Calculated properties

* freestanding (111)-oriented HfO$_{2}$ thin film 2 cation layers thick, cut from the ferroelectric orthorhombic Pca2_1 phase, top and bottom surfaces each with 4 adsorbed H$_{2}$O per 45 Å² cell, polar direction c: r2SCAN+rVV10 (remark: not checked against measurements) effective coordination number (ECoN) of cation layer 1 from the positive polar face 6.4, effective coordination number (ECoN) of cation layer 2 from the positive polar face 6.5
* t-Hf$_{0.5}$Zr$_{0.5}$O$_{2}$ (101) slab in vacuum (P42/nmc, 2 cation layers), indexed on a 3.6 × 3.6 × 5.2 Å cell, Hf and Zr in alternate planes, in-plane lattice relaxed, with areas as cut, bare: r2SCAN+rVV10 (remark: not checked against measurements; the film left that phase as it relaxed, and what it became depends on the search) effective coordination number (ECN) in cation layer 1 from the surface, top and bottom averaged 6.9